reaction TaH₂* + H* → TaH* + H₂* on Si-terminated TaSi₂(101̄2)
functional: optB88-vdW//rev-vdW-DF2
remark: this method puts whole depositions too far uphill; the surface itself rearranges
ΔE_rxn (species adsorbed separately): 0.83 eV

glassy In₂O₃, O atom (bonded to 4 In at 2.18 to 2.28 Å), sample 2, generated by quenching, no defect introduced
functional: r²SCAN with semicore states
remark: such values missed their lab check; a learned potential made the glass
electric quadrupole coupling constant C_Q of the O-17 nucleus: 0.99 MHz

glassy InGaZnO₄, O atom (bonded to 2 Ga and 1 Zn at 1.87 to 2.00 Å), sample 1, generated by quenching, no defect introduced
functional: r²SCAN with semicore states
remark: such values missed their lab check; a learned potential made the glass
electric quadrupole coupling constant C_Q of the O-17 nucleus: 5.45 MHz

I-atom loss on electron ionization of gaseous CFClI₂ (products: CFClI⁺ + I + 2 e⁻)
functional: B2GP-PLYP-D3(BJ)//ωB97X-D3(BJ)
remark: this method's mean absolute error is over its lab check's limit
0 K thermochemical limit for the reaction: 9.67 eV

dissociation of adsorbed CCCC into 2 adsorbed C2 on the Al-terminated Al₃Ti(110) surface
functional: RPBE//rev-vdW-DF2
intrinsic activation energy of the surface step, from the adsorbed reactant: 0.86 eV

amorphous oxide of In and Ga in the atomic ratio 1:5, 12 In atoms, sample 2, generated by quenching, no defect introduced
functional: r²SCAN
remark: such values missed their lab check, which had only other elements; a learned potential made the glass
¹¹⁵In C_Q magnitude averaged over all sites: 233 MHz
average magnitude of C_Q(¹¹⁵In) for the 3 In atoms bonded to 5 O: 223 MHz
average magnitude of C_Q(¹¹⁵In) for the 9 In atoms bonded to 6 O: 236 MHz

Rh in Fm3̄m, cubic, substrate-free layer, 1.75 nm thick, parallel to the (110) plane, conduction along [11̄0] at 300 K, 13 atomic planes thick
functional: RPBE on rescaled r²SCAN geometries
remark: not checked against measurements; functionals differ widely on its moments
conductance per unit width in the ballistic limit (Fermi energy shifted by -0.2 eV): 36.7 G₀/nm
conductance per unit width in the ballistic limit (Fermi energy shifted by -0.1 eV): 38.3 G₀/nm
conductance per unit width in the ballistic limit (Fermi energy shifted by +0.1 eV): 38.0 G₀/nm
conductance per unit width in the ballistic limit (Fermi energy shifted by +0.2 eV): 41.7 G₀/nm

Hf₀.₅Zr₀.₅O₂:Cr (Pca2₁, 6.25% cation-site substitution, 1.56% of O sites vacant for charge balance), no applied stress, random alloy modelled by one Hf₁₅Zr₁₅Cr₂O₆₃ SQS, single-domain, axis convention: 1 the longest axis, 3 parallel to P on the fluorite-referenced branch
functional: LDA
remark: not checked against measurements
piezoelectric coefficient e33: -1.65 C/m2
piezoelectric coefficient e31: -0.92 C/m2
piezoelectric coefficient e32: -1.29 C/m2
piezoelectric coefficient e15: -0.08 C/m2
piezoelectric coefficient e24: 0.69 C/m2

short-circuited TiN(111)/Al₀.₆₇Sc₀.₃₃N(0001)/TiN(111) capacitor with a wurtzite film and Ti-terminated electrodes, 8 cation planes thick, ordered alloy with zigzag chains of the rarer cation, rock-salt TiN strained to fit the film, single domain, with 1/3 N added for each outermost cation at its top interface, at the bottom electrode
functional: TASK on r²SCAN+rVV10 geometries
remark: the same calculation in r2SCAN+rVV10 missed its lab check; the electrode is strained by up to 5.6%; an interface reacted; carriers spilled into the film in r2SCAN+rVV10, so barriers and fields reflect a pinned band edge, not the interface; includes any change in the interface's bonding
change in electron barrier height on polarisation reversal (pointing away from the electrode minus towards it): -1.22 eV

isolated system of one neutral xenon atom and one neutral lutetium atom, energies in the center-of-mass system, classical scattering by the repulsive branch of the lowest state identified
functional: scalar-relativistic r²SCAN
remark: not checked against measurements
momentum-transfer cross section at 100 eV: 5.98 Å²
momentum-transfer cross section at 300 eV: 3.72 Å²
momentum-transfer cross section at 1000 eV: 2.08 Å²
momentum-transfer cross section at 3000 eV: 1.17 Å²

antiparallel bilayer of PtS2 on HfS2 with its upper layer shifted 5/12 of the cell's long diagonal from AbC CbA stacking, sites lettered from the bottom, anions in capitals, strained to a common lattice, AbC AcB is at 1/3
functional: r²SCAN+rVV10
remark: not checked against measurements
E_tot − E_tot(AbC AcB stacking): 10.04 meV per unit cell
vertical separation between the closest atomic planes of neighboring layers: 3.079 angstrom
Δφ (electrostatic potential in vacuum, above minus below): -36.7 mV

EtNH2 adsorbed on bare CoSi2(111), ending in a Si-Co-Si trilayer, molecular adsorbate, areal density 0.91 nm⁻²
functional: vdW-DF2
min. d(N–Si), adsorbate N to surface Si: 2.04 angstrom

an O vacancy in amorphous In-Ga-Zn oxide (In:Ga:Zn = 1:3:2), mean over O sites bonded to 2 In + 2 Ga
functional: r²SCAN
remark: a learned potential made the glass; not checked against measurements
relative site energy versus the average O site (q = +2): -0.22 eV

HfO₂:Pb (Pca2₁, 9.38% cation-site substitution, 4.69% of O sites vacant for charge balance), no applied stress, random alloy modelled by one Hf₂₉Pb₃O₆₁ SQS, single-domain, axis convention: 1 the longest axis, 3 parallel to P on the fluorite-referenced branch
functional: LDA
remark: not checked against measurements
elastic constant C44: 81 GPa
elastic constant C55: 80 GPa
elastic constant C66: 98 GPa

gas-phase reaction Te(OtBu)2 + H2O → Te(OH)(OtBu) + tBuOH
functional: ωB97M(2)//PBE0-D3(BJ)
remark: not checked against measurements
enthalpy of reaction at 298 K: 13.7 kJ mol⁻¹

gas-phase dissociative ionization e⁻ + PtHMe3 → PtMe3 + H⁺ + 2 e⁻
functional: r²SCAN-D4//ωB97X-D3(BJ)
remark: not checked against measurements
0 K thermochemical limit for the reaction: 15.90 eV

amorphous In-Ga-Zn-O (In:Ga:Zn = 1:1:2), In atom (with a share of the trapped electrons; neighbours O at 2.09, 2.12 and 2.15 Å; nearest metal Zn at 2.65 Å; 2.56 Å from the defect) at interstitial H (charge -1; as a hydroxyl; nearest metals In at 2.5 Å, In at 2.6 Å, Zn at 2.6 Å, Zn at 2.8 Å and In at 2.9 Å)
functional: r²SCAN ΔSCF
remark: not checked against measurements; a learned potential made the glass; metals trap two of the electrons, and in HSE06 such forms are almost never as stable as charge +1; without the cell's charged background, about 0.2 eV higher per unit of positive charge
ΔBE(In 3d) relative to the In mean in the defect-free film: -0.47 eV

gas-phase dissociative ionization e⁻ + Hhfac → CF3C(O)CHC(CF2)OH + F⁺ + 2 e⁻, parent molecule: hexafluoroacetylacetone (enol)
functional: B2GP-PLYP-D3(BJ)//ωB97X-D3(BJ)
remark: this method's mean absolute error is over its lab check's limit
0 K thermochemical limit for the reaction: 22.18 eV

amorphous In-Ga-Zn-O (In:Ga:Zn = 1:3:6), O atom (bonded to 2 Ga and 1 Zn; 3.68 Å from the defect) at interstitial H (charge -1; as a hydroxyl; nearest metals Zn at 2.3 Å, Zn at 2.4 Å, Ga at 2.4 Å, Zn at 2.7 Å and Zn at 2.9 Å)
functional: HSE06 on r²SCAN geometries
remark: such values missed their lab check; a learned potential made the glass; metals trap two of the electrons, and in HSE06 such forms are almost never as stable as charge +1
electric quadrupole coupling constant C_Q of the O-17 nucleus: 4.90 MHz

CH₃NH adsorbed on the Al-terminated Al₃Ta(110) surface
functional: RPBE//rev-vdW-DF2
remark: the same calculation in rev-vdW-DF2 missed its lab check
energy of formation from CH₄(g), NH₃(g) and H₂(g): 0.34 eV

monoclinic HfO2 in P21/c, La on Hf's site, net spin 3 μB at charge +2 and 2 μB at charge +1
functional: HISS
remark: the same atoms are lower as another defect; the host itself traps this carrier about as well; this method missed its lab check
trap level E_t − E_v (2+/+): 0.75 eV
trap depth E_c − E_t (2+/+): 5.83 eV

Si monovacancy near the interface between Si₄O₅N₂ and Si(001), site coordinated to 4 Si in the Si layer, 3.3 Å from interface 2, Fermi level at the top of the Si valence band, with respect to elemental Si
functional: r²SCAN
remark: one site in one model; includes a wider rearrangement of the stack; not checked against measurements
formation energy (q = -2): 4.52 eV

Al₂O₃(0001) (α phase, clean surface), Zn atom (in C2H5Zn; bonded to C, and to 3 O of the surface) of reacted ZnEt2 (split into C2H5Zn (on O) and C2H5 (on Al)), θ = 0.73 nm⁻²
functional: HSE06 ΔSCF on r²SCAN+rVV10 geometries
remark: its lab check passed, but had no case like this; its calibration, in a metal, may not carry over; other products may be lower
Zn 2p3/2 binding energy (referenced to the vacuum level of the adsorbate-free surface, calibrated to one measured line): 1026.71 eV

D022-TiGa₃, r2SCAN lattice parameters and atomic positions
functional: HSE
product of bulk resistivity and electron mean free path for current along a, with constant mean free path: 14.1 ×10⁻¹⁶ Ω m²
ρλ along the c axis at constant λ: 15.2 ×10⁻¹⁶ Ω m²
resistivity times electron mean free path (same λ for all states, from the directional mean of the conductivity): 14.4 ×10⁻¹⁶ Ω m²